First-principles data

When a tin dopant on a chromium site (site 2 of 4) in MoWCr2N4 [P3m1, #156] (25% Sn-doped) is calculated with PBEsol (remark: doubtful), the density of states within about 0.4 eV of the Fermi level is 0.519 states/eV per atom, the spin polarisation near the Fermi level is 12.89 %, the net spin moment of the cell is 2.44 μB and the largest spin moment on one atom is 1.954 μB.

When a neutral Ni vacancy in NiAg2CuO4 [P2/m] (32-atom cell) is calculated with PBEsol+DMFT, the largest lasting moment of a d shell in the paramagnet is 0.570 μB and the largest instantaneous moment of a d shell is 1.241 μB.

We ran PBEsol on a gold dopant on a germanium site in Heusler Co2MnGe (1 of 8 replaced) and found that its density of states within about 0.4 eV of the Fermi level is 0.503 states/eV per atom, its spin polarisation near the Fermi level is 49.28 %, its net spin moment of the cell is 37.28 μB and its largest spin moment on one atom is 2.997 μB.

We ran PBEsol on a copper dopant on a titanium site in L12 Rh3Ti (1 of 8 replaced) and found that its density of states within about 0.4 eV of the Fermi level is 0.945 states/eV per atom.